First-principles data

When an O atom (bonded to 1 In, 1 Ga and 1 Zn; to 2 In, 1 Ga and 1 Zn without the defect; 2.40 Å from the defect) at an O vacancy holding one H (charge -1; as H on metal; the missing O was bonded to 1 In and 2 Zn; nearest metals Zn at 1.2 Å, In at 1.9 Å, Zn at 2.1 Å, Ga at 3.1 Å and Zn at 3.7 Å) in InGaZnO₄ (amorphous, low density, 5.53 g/cm³) is calculated with r²SCAN (remark: such values missed their lab check; a learned potential made the glass; metals trap two of the electrons, and in HSE06 such forms are almost never as stable as charge +1; includes a lasting rearrangement of the glass), the ¹⁷O quadrupole coupling C_Q (eQV_zz/h) is 4.52 MHz and the asymmetry parameter η of the electric field gradient tensor is 0.57.
We ran LAK on r²SCAN geometries on an O atom (neighbours Ga at 1.89 Å (which has 4 O), Ga at 1.91 Å (4 O), Ga at 1.96 Å (5 O); 2.47 Å from the defect) at an O vacancy (charge +2; the missing O was bonded to 3 Ga; nearest metals Ga at 2.2 Å, Ga at 2.2 Å, Ga at 2.8 Å, Ga at 3.3 Å and Zn at 3.4 Å) in amorphous Ga-Zn oxide (Ga:Zn = 2:1) (remark: such values missed their lab check; a learned potential made the glass; includes a lasting rearrangement of the glass; the sign means little, as η is near 1) and found that its ¹⁷O quadrupole coupling C_Q (eQV_zz/h) is 4.87 MHz and its asymmetry parameter η of the electric field gradient tensor is 0.90.